When a substitutional Co atom in diamond cubic silicon (charge -2, spin 3/2, about Td symmetry, nucleus: Si with 4 Si at 2.35 to 2.36 Å, 5.94 Å from the atom with the most spin, mean of 12 alike) is calculated with r2SCAN on HSE06 geometries (remark: sensitive to the k-mesh), the net spin on the atom (in its Voronoi cell) is 0.018 electrons.